## NiFe2H in I4mm
r2SCAN results
mean atomic volume: 9.0 Å3/atom

## Bi3SmO6 in R3
r2SCAN results
E_form: -1.84 eV per atom

## MoHgAs2Se2 in P3m1
r2SCAN+rVV10 results
bulk modulus: 37 GPa

## Ta2Ti2GaScO12 in Cmm2
r2SCAN results
D_calc: 6.41 g/cm^3
signed distance to the hull of all other phases (positive above): 30 meV/atom
E_coh per atom: 6.81 eV per atom

## In2AlP3 in P3m1
r2SCANh, of the electrons alone, at long wavelengths results
birefringence δ: 0.019
RI: 2.870

## SnInAg5 in C2/c
r2SCAN results
D_calc: 9.53 g/cm^3
signed distance to the hull of all other phases (positive above): 41 meV/atom
E_coh per atom: 2.84 eV per atom
total DOS at the Fermi energy: 0.27 per eV per atom

## Li2ScHO2 in P-3m1
r2SCAN results
magnetic moment: 0.00 μ_B/atom

## Nb7N8 in Fm-3m
r2SCAN results
E_form: -1.15 eV per atom

## OsIrAl2 in Fm-3m, (111) surface
r2SCAN results
workfunction: 4.94 eV

## Al2Ru3Mg3B16 in P-62m
r2SCAN+rVV10 results
mean atomic volume: 9.1 Å3/atom

## Hg6TeO6F6 in R-3
r2SCAN results
E_form: -1.09 eV per atom

## In8Sn2O15 in C2/c
HSE06 results
mean atomic volume: 12.9 Å3/atom